DFT results

Calculations on interstitial C solute at the 48.9° asymmetric Σ51 GB, (1 -4 0)/(-10 -2 7), in bcc Mo (MLFF-screened site, rank 10 out of 123 counting from the most stable, areal solute concentration 0.81 atoms/nm²) with r²SCAN (remark: not checked against measurements; the solute changed the boundary's structure) yield a segregation energy relative to the most stable bulk Mo site (negative = bound) of -2.00 eV.